Computed values

Task: estimate the r2SCAN meta-GGA result for an O atom (bonded to 2 Ga and 1 Zn; 3.43 Å from the defect) at interstitial H (charge -1; as a hydroxyl; nearest metals Ga at 2.4 Å, Zn at 2.5 Å, Ga at 2.6 Å, Zn at 2.6 Å and Zn at 3.0 Å) in low-density amorphous InGaZnO4 (5.24 g/cm³) (remark: not checked against measurements; a learned potential made the glass; metals trap two of the electrons, and in HSE06 such forms are almost never as stable as charge +1; includes a lasting rearrangement of the glass; without the cell's charged background, about 0.2 eV higher per unit of positive charge; with the core hole its sign may differ).
Answer: initial-state ΔBE(O 1s) vs. the O mean in the defect-free film -0.58 eV and initial-state chemical shift of the O 1s XPS binding energy from the same atom's defect-free value 0.03 eV

Task: estimate the r2SCAN meta-GGA result for fcc Ir(100) with a thin TiN capping layer generated by melt-quench (layer coverage 44 nm⁻², mean over 2 configurations, surface supercell area 118 Å²) (remark: a learned potential made the layer).
Answer: mean Ir-N nearest-neighbour distance for bonds between added atoms and the substrate 2.08 Å and mean Ir-Ti nearest-neighbour distance for bonds between added atoms and the substrate 2.85 Å

Task: estimate the RPBE ΔSCF on r2SCAN+rVV10 geometries result for a C atom (in C12H10Mo; bonded to 2 C and Mo, and to 2 Ru of the surface; one of 2 alike) of reacted Mo(C6H6)2 (split into C12H10Mo (on Ru) and 2 × H (on Ru)) on bare Ru(0001) (coverage 0.99 per nm²) (remark: its lab check passed, but had no case like this; other products may be lower).
Answer: C 1s BE (vs. EF, one-point calibration to experiment) 284.12 eV

Task: estimate the harmonic transition-state theory on RPBE//rev-vdW-DF2 result for the reaction CNH2* → NH2* + C* on Si-terminated C54-TiSi2(111) (remark: the surface itself rearranges).
Answer: log10 of the backward rate constant in site⁻¹ s⁻¹ at 300 °C and unit coverages 0.3

Q: What does PBE0-D3(BJ)//ωB97X-D3(BJ) give for the gas-phase dissociation SnCl4(NHMe2) → SnCl3(NHMe2) + Cl (remark: not checked against measurements)?
A: The bond strength (BDE, 0 K) is 3.29 eV.

Q: What does ωB97M-V/SMD//B3LYP-D4 give for the first transition state in the aqueous cleavage of the Ti-N bond of Ti(OH)3-NHTi(OH)3 (a cluster model of the oxidised surface of a nitride of Ti) by HCl (3 further explicit waters, etchant at 1 mol/L, its parts already together, a path on which the metal first binds the new group; at this point: Ti-Cl forms)?
A: The Ti(central)–N(leaving) Wiberg index is 0.49, the IAO charge on the central Ti atom is 1.46 e, the IAO charge on the leaving N is -0.91 e and the Wiberg bond index of the forming Ti–Cl bond is 0.19.

Task: estimate the TASK on r2SCAN+rVV10 geometries result for a shorted capacitor of polar (Pca21) HfO2 (001) between Ir(111) electrodes (8 cation planes thick, fcc Ir strained to fit the film, abrupt single-domain model, polarization counted from cubic fluorite) (remark: the same calculation in HSE06 missed its lab check; the electrode is strained by up to 6.4%).
Answer: electron Schottky barrier height with polarization pointing away from the interface 3.43 eV, n-type SBH (polarization into the interface) 3.52 eV, Schottky barrier for holes ΦBp (P away from the contact) 2.40 eV and hole injection barrier at the electrode to which the polarization points 2.31 eV

Task: estimate the transition-state theory on rev-vdW-DF2//r2SCAN+rVV10 (no better than guessing on published processes) result for the initial uptake of MoCl5 after the inhibitor butanal (100 Pa; a full layer wherever it stays) on bare C54-TiSi2(001) vs. a-SiO2 (4.1 OH/nm²) (precursor gas at 10 Pa) (remark: this method missed its lab check on sticking probabilities; first steps on ideal surfaces, not a film's selectivity; one patch of a glass that a learned potential made; the slab has a lower form; this approach missed its lab check on selectivity).
Answer: log₁₀(r(TiSi2(001))/r(SiO2)), T = 250 °C 2.0